Q: What does r²SCAN give for the Σ21 (4-21)[11-2] symmetric tilt grain boundary in fcc Ag?
A: The shortest Ag-Ag distance is 2.65 Å.